{"formula": "monolayer of MoS2, then modified (S replaced by Cl: 2.9 per nm²)", "case": "recoil ejection of MoCl2 from the surface, kick along the outward normal to the group MoCl2 as a whole with ligands that it shared with its neighbours, which has 4 Mo-S and 4 Cl-Mo bonds to the surface and whose Mo lies 1.90 Å below the highest atom, 1.40 nm² cell at 0 K, one trajectory after a recoil of 13.12 eV", "xc": "r2SCAN molecular dynamics", "greatest force pulling the MoCl2 back [eV/Å]": 7.79, "rise of the MoCl2 at the greatest force [Å]": 0.640, "angle of its flight from the normal (as the MoCl2 comes clear) [degrees]": 21, "kinetic energy of its lateral motion (as the MoCl2 comes clear) [eV]": 0.09, "kinetic energy of its rotation and vibration (as the MoCl2 comes clear) [eV]": 0.37, "kinetic energy of the slab (as the MoCl2 comes clear) [eV]": 3.23}